PBEsol (partly with r2SCAN force constants) + T-matrix and Boltzmann transport predicts that an In_C center in 4H-SiC (polytype 4H, site C_h, q = -1, N_def = 1E20 cm^-3, carrier scattering excluded, direction-averaged) (remark: the same calculation in r2SCAN missed its lab check on dopants that give free carriers; from a small supercell, whose images affect the defect strongly) has a lattice thermal conductivity at 300 K (with only the defect's mass change) of 151 W/(m K).